Simulation summary

r2SCAN on r2SCAN+rVV10 geometries predicts that a C atom (in C2H5S; bonded to 3 H and C) of reacted EtSH (split into C3H8S (with CH3 from the slab, with no bond to the surface) and H (on O)) on (101)-oriented α-cristobalite SiO2 with 4.9 × 10¹⁴ surface OCH3 groups/cm² (coverage 0.61 × 10¹⁴ cm⁻²) (remark: other products may be lower) has a Bader charge of C (ground state) of 0.04 e, a Bader charge of C (with the core hole, counting its charge) of -1.10 e and an adsorbate's gain of Bader electrons with the core hole (which overstates the charge transfer) of 0.12. r2SCAN on r2SCAN+rVV10 geometries gives a C atom (bonded to N and 2 C; C-N 1.35 Å, C-C 1.40 to 1.41 Å) of intact adsorbed benzotriazole on hydroxylated monoclinic ZrO2(-111), with 4.5 bridging OH per nm² (coverage 0.75 per nm²) (remark: at best metastable, as a reacted form is lower; a bond of the surface opens) a Bader charge of C (ground state) of 0.38 e, a Bader charge of C (with the core hole, counting its charge) of -0.79 e and an adsorbate's gain of Bader electrons with the core hole (which overstates the charge transfer) of 0.12. r2SCAN on r2SCAN+rVV10 geometries gives a C atom (bonded to O and Co) of intact adsorbed CoCp(CO)2 on clean m-HfO2(-111) (coverage 0.76 × 10¹⁴ cm⁻²) (remark: less sure, as electrons probably drifted into a level that the hole pulls down) a Bader charge of C (with the core hole, counting its charge) of 0.19 e and an adsorbate's gain of Bader electrons with the core hole (which overstates the charge transfer) of 0.23.